transition-state theory on r²SCAN+rVV10 (no better than guessing on published processes) run on bare Mo(110) versus amorphous TiO2 with 4.1 OH per nm², initial uptake of MoO2Cl2 after the inhibitor butanal (100 Pa; a layer with a one-molecule gap in each cell wherever it stays), precursor at 10 Pa (remark: this method missed its lab check on sticking probabilities; first steps on ideal surfaces, not a film's selectivity; one patch of a glass that a learned potential made; this approach missed its lab check on selectivity; uptake on Mo(110) is rough; uptake on TiO2 is rough) finished: log10 of the uptake rate ratio of Mo(110) to TiO₂ at 250 °C = 0.0, log10 of the uptake rate ratio of Mo(110) to TiO₂ at 400 °C = 0.0, log10 of the uptake rate ratio of Mo(110) to TiO₂ at 550 °C = 0.1